Calculated properties

With r2SCAN shifted to the HSE06 gap, we obtain for K<sub>3</sub>Sc<sub>2</sub>PuS<sub>6</sub> (space group C2/m, monoclinic) a long-wavelength refractive index of 2.18, a high-frequency dielectric constant of 4.76, a refractive index n (λ = 589 nm) of 2.30, a long-wavelength Δn of 0.181, a 589 nm birefringence of 0.248 and an energy at which direct absorption first reaches 1 per micrometre of 2.76 eV. Calculations on Ta<sub>2</sub>V<sub>3</sub>Ga (space group R-3m, rhombohedral) with DFT-r2SCAN yield a stiffness matrix element C<sub>11</sub> of 275 GPa, a stiffness matrix element C<sub>12</sub> of 165 GPa, a stiffness matrix element C<sub>13</sub> of 136 GPa, a stiffness matrix element C<sub>33</sub> of 359 GPa, a stiffness matrix element C<sub>44</sub> of 90.9 GPa and a stiffness matrix element C<sub>14</sub> of 8.3 GPa. With DFT-r2SCAN, we obtain for Ca<sub>7</sub>Ni<sub>4</sub>Sn<sub>13</sub> (space group P4/m, tetragonal) a CIELAB lightness L* of 78, a CIE a* of -1, a colour coordinate b* of 0.00 and a CIELAB chroma C* of 1. With r2SCAN+rVV10, we obtain for C12H8Cl2N2O5 (space group P-1) a hole effective mass along a of 1.3 m_e. Calculations on FeCoSi<sub>2</sub> (space group Cm, monoclinic) with DFT-r2SCAN yield a n(Fe 3d) per atom summed over filled states of 7.2, a centroid of the occupied Fe 3d PDOS (E<sub>F</sub> = 0) of -2.04 eV, a n(Co 3d) per atom summed over filled states of 8.0, a centroid of the occupied Co 3d PDOS (E<sub>F</sub> = 0) of -2.38 eV, a n(Si 3p) per atom summed over filled states of 2.8 and a centroid of the occupied Si 3p PDOS (E<sub>F</sub> = 0) of -5.40 eV. With DFT-r2SCAN, we obtain for Ca2Ir2Si2B (space group C2/m) a CIELAB lightness L* of 68, a CIE a* of 0.00, a colour coordinate b* of 1 and a CIELAB chroma C* of 1. Calculations on Sc3NiZn (space group Cmcm) with DFT-r2SCAN yield a stiffness matrix element C<sub>11</sub> of 135 GPa, a stiffness matrix element C<sub>12</sub> of 58.1 GPa, a stiffness matrix element C<sub>13</sub> of 53.7 GPa, a stiffness matrix element C<sub>22</sub> of 124 GPa, a stiffness matrix element C<sub>23</sub> of 60.3 GPa and a stiffness matrix element C<sub>33</sub> of 134 GPa. Calculations on Ba<sub>2</sub>Ag<sub>3</sub>InGe<sub>4</sub> (space group P-4m2, tetragonal) with DFT-r2SCAN yield a crystal density of 7.02 g/cm³. With DFT-r2SCAN, we obtain for Pd2Ag3Au6 (space group C2/m) a volume-normalized absorption cross section of a small nanosphere in water (400–700 nm) of 26 μm²/μm³ and a volume-normalized absorption cross section of a small nanosphere in water (700–1350 nm) of 4.2 μm²/μm³. With r2SCAN shifted to the HSE06 gap, we obtain for Sr<sub>3</sub>SeF<sub>3</sub> (space group R-3, rhombohedral) a long-wavelength refractive index of 2.13, a high-frequency dielectric constant of 4.55, a refractive index n (λ = 589 nm) of 1.82, a long-wavelength Δn of 0.228, a 589 nm birefringence of 1.564 and an energy at which direct absorption first reaches 1 per micrometre of 1.59 eV. With r2SCAN+rVV10, we obtain for Ta<sub>3</sub>Se<sub>8</sub>Br<sub>6</sub> (space group P-1, triclinic) a g(E<sub>F</sub>) of 0.057 per eV per atom. Calculations on Na2PbI4 (space group Cmmm) with r2SCAN+rVV10 yield a bulk modulus K of 15 GPa. With r2SCAN+rVV10 shifted to the HSE06 gap, we obtain for C<sub>17</sub>H<sub>16</sub>ClN<sub>3</sub>O<sub>2</sub> (space group P-1, triclinic) a long-wavelength refractive index of 1.94, a high-frequency dielectric constant of 3.76, a refractive index n (λ = 589 nm) of 2.12, a long-wavelength Δn of 0.772, a 589 nm birefringence of 1.116 and an energy at which direct absorption first reaches 1 per micrometre of 2.86 eV. Calculations on (ClO<sub>2</sub>)SbF<sub>6</sub> (space group P2/c, monoclinic) with r2SCAN+rVV10 shifted to the HSE06 gap yield a long-wavelength refractive index of 1.59, a high-frequency dielectric constant of 2.54, a refractive index n (λ = 589 nm) of 1.62, a long-wavelength Δn of 0.179, a 589 nm birefringence of 0.195 and an Abbe number of 27. Calculations on K<sub>4</sub>PaU<sub>3</sub>O<sub>12</sub> (space group Im-3m, cubic) with DFT-HSE06 yield a highest U on-site moment magnitude within atom-centered spheres of 0.90 Bohr magnetons. With DFT-HSE06, we obtain for TlCdPS<sub>4</sub> (space group P2<sub>1</sub>/m, monoclinic) a calculated bandgap energy of 2.21 eV.